1. WF5 [C2/c], +1.2% biaxial strain in the (001) plane: rVV10 frequency of the lowest Γ-point optical mode (negative values denote imaginary frequencies) 62.88 cm^-1